Calculated properties

Compound  Space group  Case  Theory  Remark  Result
MoP  P-6m2  Ta migration by the vacancy mechanism, on Mo's site, paired with a vacancy of Mo, rich limits set by the pure elements or spontaneous vacancies, ignoring other compounds  PBEsol on r²SCAN geometries  the same calculation in r2SCAN missed its lab check; a structure wasn't relaxed in its final electronic state; diffusion in real samples may be far faster  Ea for diffusion, equilibrium cv, Mo-rich 6.60 eV; Ea for diffusion, equilibrium cv, P-rich 5.07 eV
trimolybdenum silicide  Pm3̄n  vacancy-mediated Ta diffusion, on Mo's site, paired with a vacancy of Mo, rich limits set by the pure elements or spontaneous vacancies, ignoring other compounds  PBEsol on r²SCAN geometries  the same calculation in r2SCAN missed its lab check; an upper bound; diffusion in real samples may be far faster  Ea for diffusion, equilibrium cv, Mo-rich 5.57 eV; Ea for diffusion, equilibrium cv, Si-rich 5.07 eV
vanadium nitride  P6̄m2  vacancy-mediated Mn diffusion, on N's site, paired with a vacancy of N, rich limits set by the pure elements or spontaneous vacancies, ignoring other compounds  r²SCAN  this method missed its lab check; a lower path may be missing; diffusion in real samples may be far faster  Ea for diffusion, equilibrium cv, V-rich 4.03 eV; Ea for diffusion, equilibrium cv, N-rich 6.74 eV
rhodium aluminide  Pm3̄m  vacancy-mediated Pt diffusion, on Al's site, paired with a vacancy of Al, rich limits set by the pure elements or spontaneous vacancies, ignoring other compounds  PBEsol on r²SCAN geometries  the same calculation in r2SCAN missed its lab check; an upper bound; diffusion in real samples may be far faster  Ea for diffusion, equilibrium cv, Rh-rich 2.68 eV; Ea for diffusion, equilibrium cv, Al-rich 4.61 eV
RuAl  Pm-3m  Mo migration by the vacancy mechanism, starting from Mo on Ru's site and a vacancy of Ru, whose lowest pair has Mo moved to Al's site, rich limits set by the pure elements or spontaneous vacancies, ignoring other compounds  RPBE on r²SCAN geometries  the same calculation in r2SCAN missed its lab check; an upper bound; diffusion in real samples may be far faster  Ea for diffusion, equilibrium cv, Ru-rich 3.65 eV; Ea for diffusion, equilibrium cv, Al-rich 2.38 eV
Nb₄N₃  I4/mmm  vacancy-mediated Sn diffusion, on Nb's site, paired with a vacancy of Nb, rich limits set by the pure elements or spontaneous vacancies, ignoring other compounds  r²SCAN  this method missed its lab check; diffusion in real samples may be far faster  Ea for diffusion, equilibrium cv, Nb-rich 4.67 eV; Ea for diffusion, equilibrium cv, N-rich 3.04 eV
tantalum carbide  Fm3̄m  vacancy-mediated Sn diffusion, on Ta's site, paired with a vacancy of Ta, rich limits set by the pure elements or spontaneous vacancies, ignoring other compounds  RPBE on r²SCAN geometries  the same calculation in r2SCAN missed its lab check; diffusion in real samples may be far faster  Ea for diffusion, equilibrium cv, Ta-rich 7.38 eV; Ea for diffusion, equilibrium cv, C-rich 6.97 eV
Ti₂AlC  P6₃/mmc  vacancy-mediated Ni diffusion, on Al's site, paired with a vacancy of Al  optB86b-vdW on r²SCAN geometries  the same calculation in r2SCAN missed its lab check; a lower path may be missing; diffusion in real samples may be far faster  diffusion activation energy at the equilibrium vacancy concentration, bulk Al reference 3.66 eV
zirconium nitride  Fm3̄m  vacancy-mediated Ge diffusion, on N's site, paired with a vacancy of N, rich limits set by the pure elements or spontaneous vacancies, ignoring other compounds  r²SCAN  this method missed its lab check; diffusion in real samples may be far faster  Ea for diffusion, equilibrium cv, Zr-rich 3.25 eV; Ea for diffusion, equilibrium cv, N-rich 5.46 eV
ScAl  Pm-3m  Nb migration by the vacancy mechanism, on Al's site, paired with a vacancy of Al, rich limits set by the pure elements or spontaneous vacancies, ignoring other compounds  r²SCAN  this method missed its lab check; the whole cell distorts, so it may depend on the cell's size; an upper bound; diffusion in real samples may be far faster  Ea for diffusion, equilibrium cv, Sc-rich 3.53 eV; Ea for diffusion, equilibrium cv, Al-rich 4.52 eV
hafnium nitride  Fm3̄m  vacancy-mediated Nb diffusion, on Hf's site, paired with a vacancy of Hf, rich limits set by the pure elements or spontaneous vacancies, ignoring other compounds  optB86b-vdW on r²SCAN geometries  the same calculation in r2SCAN missed its lab check; diffusion in real samples may be far faster  Ea for diffusion, equilibrium cv, Hf-rich 6.22 eV; Ea for diffusion, equilibrium cv, N-rich 4.56 eV
Ti2N  P42/mnm  Zn migration by the vacancy mechanism, on Ti's site, paired with a vacancy of Ti, rich limits set by the pure elements or spontaneous vacancies, ignoring other compounds  r²SCAN  this method missed its lab check; diffusion in real samples may be far faster  Ea for diffusion, equilibrium cv, Ti-rich 5.82 eV; Ea for diffusion, equilibrium cv, N-rich 3.62 eV
W2C  P-31m  Sn migration by the vacancy mechanism, on W's site, paired with a vacancy of W, rich limits set by the pure elements or spontaneous vacancies, ignoring other compounds  PBEsol on r²SCAN geometries  the same calculation in r2SCAN missed its lab check; diffusion in real samples may be far faster  Ea for diffusion, equilibrium cv, W-rich 4.30 eV; Ea for diffusion, equilibrium cv, C-rich 4.20 eV
titanium disilicide  Cmcm  vacancy-mediated Cd diffusion, on Si's site, paired with a vacancy of Si, axes a < c < b, rich limits set by the pure elements or spontaneous vacancies, ignoring other compounds  r²SCAN  this method missed its lab check; diffusion in real samples may be far faster  Ea for diffusion, equilibrium cv, Ti-rich 0.86 eV; Ea for diffusion, equilibrium cv, Si-rich 1.57 eV
nickel disilicide  Fm3̄m  vacancy-mediated Sn diffusion, on Si's site, paired with a vacancy of Si, rich limits set by the pure elements or spontaneous vacancies, ignoring other compounds  RPBE on r²SCAN geometries  the same calculation in r2SCAN missed its lab check; an upper bound; diffusion in real samples may be far faster  Ea for diffusion, equilibrium cv, Ni-rich 0.97 eV; Ea for diffusion, equilibrium cv, Si-rich 1.44 eV
niobium disilicide  P6₂22  vacancy-mediated W diffusion, on Nb's site, paired with a vacancy of Nb, rich limits set by the pure elements or spontaneous vacancies, ignoring other compounds  r²SCAN  this method missed its lab check; diffusion in real samples may be far faster  Ea for diffusion, equilibrium cv, Nb-rich 9.22 eV; Ea for diffusion, equilibrium cv, Si-rich 7.62 eV
dimolybdenum carbide  Pbcn  vacancy-mediated vanadium diffusion, on Mo's site, paired with a vacancy of Mo, axes a < c < b, rich limits set by the pure elements or spontaneous vacancies, ignoring other compounds  optB86b-vdW on r²SCAN geometries  the same calculation in r2SCAN missed its lab check; a structure wasn't relaxed in its final electronic state; diffusion in real samples may be far faster  Ea for diffusion, equilibrium cv, Mo-rich 5.29 eV; Ea for diffusion, equilibrium cv, C-rich 5.01 eV
Al  Fm-3m  Si migration by the vacancy mechanism, on Al's site, paired with a vacancy of Al  optB86b-vdW on r²SCAN geometries  the same calculation in r2SCAN missed its lab check on differences between solutes  intrinsic diffusion activation energy (equilibrium vacancies) 0.96 eV; activation energy of diffusion at a fixed vacancy concentration 0.44 eV
iridium monosilicide  Pnma  Si vacancy (v_{Si}) diffusion, self-diffusion, axes b < a < c, rich limits set by the pure elements or spontaneous vacancies, ignoring other compounds  PBEsol on r²SCAN geometries  the same calculation in r2SCAN missed its lab check; diffusion in real samples may be far faster  Ea for diffusion, equilibrium cv, Ir-rich 3.33 eV; Ea for diffusion, equilibrium cv, Si-rich 4.79 eV
trinickel silicide  Pm3̄m  vacancy-mediated Ta diffusion, on Ni's site, paired with a vacancy of Ni, rich limits set by the pure elements or spontaneous vacancies, ignoring other compounds  optB86b-vdW on r²SCAN geometries  the same calculation in r2SCAN missed its lab check; an upper bound; diffusion in real samples may be far faster  Ea for diffusion, equilibrium cv, Ni-rich 2.21 eV; Ea for diffusion, equilibrium cv, Si-rich 1.61 eV
molybdenum mononitride  Pnma  vacancy-mediated Cr diffusion, on Mo's site, paired with a vacancy of Mo, axes b < c < a, rich limits set by the pure elements or spontaneous vacancies, ignoring other compounds  optB86b-vdW on r²SCAN geometries  the same calculation in r2SCAN missed its lab check; the perfect host can distort, which makes this less sure; diffusion in real samples may be far faster  Ea for diffusion, equilibrium cv, Mo-rich 3.54 eV; Ea for diffusion, equilibrium cv, N-rich 2.46 eV
hafnium  P6₃/mmc  vacancy-mediated Nb diffusion, on Hf's site, paired with a vacancy of Hf  optB86b-vdW on r²SCAN geometries  the same calculation in r2SCAN missed its lab check on differences between solutes  intrinsic diffusion activation energy (equilibrium vacancies) 2.97 eV; activation energy of diffusion at a fixed vacancy concentration 0.65 eV
tantalum nitride  P6̄m2  vacancy-mediated Os diffusion, on N's site, paired with a vacancy of N, rich limits set by the pure elements or spontaneous vacancies, ignoring other compounds  PBEsol on r²SCAN geometries  the same calculation in r2SCAN missed its lab check; may not be converged with the cell's size; diffusion in real samples may be far faster  Ea for diffusion, equilibrium cv, Ta-rich 3.68 eV; Ea for diffusion, equilibrium cv, N-rich 6.35 eV
Ru2Al3  I4/mmm  La migration by the vacancy mechanism, on Al's site, paired with a vacancy of Al, rich limits set by the pure elements or spontaneous vacancies, ignoring other compounds  optB86b-vdW on r²SCAN geometries  the same calculation in r2SCAN missed its lab check; diffusion in real samples may be far faster  Ea for diffusion, equilibrium cv, Ru-rich 2.82 eV; Ea for diffusion, equilibrium cv, Al-rich 3.93 eV
palladium silicide  P6̄2m  vacancy-mediated Ti diffusion, on Pd's site, paired with a vacancy of Pd, rich limits set by the pure elements or spontaneous vacancies, ignoring other compounds  r²SCAN  this method missed its lab check; diffusion in real samples may be far faster  Ea for diffusion, equilibrium cv, Pd-rich 2.83 eV; Ea for diffusion, equilibrium cv, Si-rich 1.79 eV
Ni2Al3  P-3m1  Hf migration by the vacancy mechanism, on Al's site, paired with a vacancy of Al, rich limits set by the pure elements or spontaneous vacancies, ignoring other compounds  optB86b-vdW on r²SCAN geometries  the same calculation in r2SCAN missed its lab check; an upper bound; diffusion in real samples may be far faster  Ea for diffusion, equilibrium cv, Ni-rich 2.37 eV; Ea for diffusion, equilibrium cv, Al-rich 3.39 eV
platinum dialuminide  Fm3̄m  vacancy-mediated Ni diffusion, on Al's site, paired with a vacancy of Al, rich limits set by the pure elements or spontaneous vacancies, ignoring other compounds  PBEsol on r²SCAN geometries  the same calculation in r2SCAN missed its lab check; diffusion in real samples may be far faster  Ea for diffusion, equilibrium cv, Pt-rich 2.11 eV; Ea for diffusion, equilibrium cv, Al-rich 3.41 eV